DFT results

According to HSE06 hybrid DFT, Rb2GaAlSn4 (space group P21) has a calculated least direct gap of 0.99 eV.